[HSE12] Sc2BiO2 [I4/mmm, No. 139], (101)-oriented surface, 3.5 Å film (remark: doubtful: it includes the strain energy of another functional's geometry): surface energy per unit area = 0.82 J m⁻²
[r2SCAN] Al3B2As5 [I-4m2, No. 119], (100)-oriented surface, 5.6 Å film: surface energy per unit area = 0.92 J m⁻²
[PET-OMat-S (machine-learned potential)] VPt7 [I4/mmm, No. 139], (100)-oriented surface, 9.7 Å film: surface energy per unit area = 2.03 J m⁻²
[MEAM (force field)] Fe3Al5 [P4/mmm, No. 123], (110)-oriented surface, 4.1 Å film: surface energy per unit area = 1.13 J m⁻²
[PET-OMAD-S+D3(BJ) (machine-learned potential)] hexagonal YH3O3 [P63/m], (0001) surface, 8.7 Å film: surface energy per unit area = 0.96 J m⁻²
[PBEsol] V4Mo [R-3m, No. 166], (0001)-oriented surface, 8.7 Å film: surface energy per unit area = 3.22 J m⁻²
[r2SCAN+SOC] BaSr2Zn [P4/mmm, No. 123], (110)-oriented surface, 8.4 Å film (remark: doubtful: it includes the strain energy of another functional's geometry): surface energy per unit area = 0.40 J m⁻²
[BEEF-vdW] V2Fe [P-3m1, No. 164], (11-20)-oriented surface, 8.1 Å film (remark: doubtful: it includes the strain energy of another functional's geometry): surface energy per unit area = 2.85 J m⁻²
[r2SCAN] TiTaMo4 [Cmmm, No. 65], (010)-oriented surface, 14.3 Å film: surface energy per unit area = 4.05 J m⁻²
[SOGGA] Au2Al [Pnma, No. 62], (100)-oriented surface, 10.2 Å film (remark: doubtful: it includes the strain energy of another functional's geometry): surface energy per unit area = 1.46 J m⁻²
[PBEsol] Pt6Ni5P [Immm, No. 71], (001)-oriented surface, 17.2 Å film: surface energy per unit area = 2.26 J m⁻²
[PBEsol] Rh2ZnGe [P4/mmm, No. 123], (110)-oriented surface, 8.5 Å film: surface energy per unit area = 1.39 J m⁻²